Computed values

Calculations on trigonal Y2Pt4In3 (P-3m1) with LDA yield a density of states within about 0.2 eV of the Fermi energy of 0.473 states/eV per atom.
With LDA, we obtain for monoclinic TiPd2Ag4 (C2/m) a density of states within about 0.2 eV of the Fermi energy of 0.475 states/eV per atom.